Calculated properties

Within r²SCAN on HSE06 geometries, a gold dopant on a germanium site in rutile GeO2 in P42/mnm, tetragonal (charge -1, spin 1, about D2h symmetry, nucleus: Ge with 6 O at 1.84 to 1.91 Å, 3.44 Å from the atom with the most spin, mean of 4 alike) (remark: the isotropic part lacks core polarization) is found to have an isotropic hyperfine coupling A_iso of the ⁷³Ge nucleus of -0.77 MHz and an anisotropic ⁷³Ge hyperfine coupling constant b (A∥ = a + 2b) of -0.12 MHz.